Computed values

According to r²SCAN, Ti4MoCo3 (P4/mmm) has a density of states within about 0.2 eV of the Fermi level of 0.904 states/eV per atom.
According to HSE12s, La5RuSn2(010) (Pbam) (6.2 Å film) has a density of states within about 0.2 eV of the Fermi level of 0.814 states/eV per atom.
At the r²SCAN level, V2WFe(110) (Fm-3m) (8.3 Å film) (remark: doubtful) shows a density of states within about 0.2 eV of the Fermi level of 0.845 states/eV per atom.
At the PBEsol level, Hf4SnC2Se(11-20) (P-6m2) (8.4 Å film) shows a density of states within about 0.2 eV of the Fermi level of 0.455 states/eV per atom.
At the r2SCAN+SOC level, BaPdGe(110) (P2_13) (14.3 Å film) shows a density of states within about 0.2 eV of the Fermi level of 0.349 states/eV per atom.
According to r²SCAN, the (010) surface of Ta2Ti3C5 (Immm) (8.7 Å film) has a density of states within about 0.2 eV of the Fermi level of 0.220 states/eV per atom.
According to r²SCAN, Hf4TaN4(001) (I4/m) (4.5 Å film) has a density of states within about 0.2 eV of the Fermi level of 0.463 states/eV per atom.
According to r²SCAN, Y2IrNi(010) (P2_1/m) (4.1 Å film) (remark: doubtful) has a density of states within about 0.2 eV of the Fermi level of 0.795 states/eV per atom.